Simulation summary

Ga3AlAsSb3 (space group No. 156), uniaxial strain ε = -1% along [11-20] by r2SCAN -> avg. transverse strain εT 0.221 %
K2PtSe2 (space group Immm), on the lattice of K2PtS2 by r2SCAN -> computed electronic band gap 1.26 eV
Eu2NiPdZn2Al4 (space group No. 38) by WC -> net magnetic moment μ 1.37 μ_B/atom
MgCdPd3Si (space group No. 160) by optB88-vdW -> density of states within about 0.4 eV of the Fermi energy 0.288 states/eV per atom
Ni2PdGe (space group No. 123) by N12 -> V/N 12.2 Å^3/atom
GeSe2 (germanium(IV) selenide) (space group No. 60) by PBEsol -> V/N 22.7 Å^3/atom
P2S2Se (space group No. 71) by PBEsol -> density of states within about 0.4 eV of the Fermi energy 0.300 states/eV per atom, highest Γ-point phonon frequency of the simulation cell 361.7 1/cm
TaNbRu (space group No. 69) by SevenNet-l3i5 (machine-learned potential) (remark: without LO-TO splitting) -> highest Γ-point phonon frequency 218 1/cm
Mo2SeTe3 (space group No. 6), uniaxial strain ε = +1.5% along [100] by HSE06+D3(BJ) -> density of states within about 0.2 eV of the Fermi energy 0.205 states/eV per atom, total energy per atom referenced to zero strain 2.381 meV/atom, applied uniaxial stress (σ > 0 for tension) 2.223 GPa
Ta2GeSi3 (space group No. 129), in the unit cell of W2GeSi3 by r2SCAN+D3(BJ)-ATM+SOC -> density of states within about 0.4 eV of the Fermi energy 0.248 states/eV per atom
ZrNb3C2N2 (space group Pmmm) by PET-OMAD-S (machine-learned potential) -> V/N 11.1 Å^3/atom
LiBC4P4 (space group P-43m) by r2SCAN -> theoretical density 1.115 g/cc, mean nearest-neighbor separation 1.651 Å, unit cell dimension a 6.561 Å, d_avg (P site to first-shell neighbours) 1.546 Å
HfTiPd2W2 (space group No. 44) by r2SCAN+rVV10 -> computed electronic band gap 0.00 eV
MgHfIrTl (space group No. 216) by PBEsol+D3(BJ)-ATM -> V/N 17.3 Å^3/atom
WMoS3Te (space group No. 156) by HSE06+D3(BJ) -> min. optical phonon freq. at Γ (imag. as negative) 40.08 1/cm
Hg3NI3 (space group Pm) by LDA -> V/N 28.9 Å^3/atom